Compound; Space group; System; Theory; Result
C40 VSi2; -; +1% isotropic strain within the (11-20) plane; HSE06; lowest zone-centre optic mode frequency (negative when imaginary) 167.8 cm⁻¹
tetragonal B1 Co1 Pt1 Y2; No. 123; -; BLYP; cell volume per atom 19.4 Å³/atom
monoclinic ordered InSe0.25S0.75; No. 8; +0.5% isotropic strain within the (100) plane; r²SCAN+D3(BJ); cell volume per atom 27.5 Å³/atom
BaSrSn; P4/nmm; on the lattice of BaCaSn; PBEsol; density of states within about 0.2 eV of the Fermi energy 0.085 states/eV per atom
trigonal Nb3 S5 Se5 Sn2; No. 156; -; rVV10; lowest zone-centre optic mode frequency (negative when imaginary) 15.21 cm⁻¹
TaW4Nb; P-3m1; -; BLYP; cell volume per atom 17.3 Å³/atom
tetragonal Ru2 Si1 V1; No. 123; -; PET-MAD-S 1.6 (machine-learned potential); lowest zone-centre optic mode frequency (negative when imaginary) 125.2 cm⁻¹
orthorhombic Al1 B1 P2; No. 31; -; HSE06; calculated band gap 1.26 eV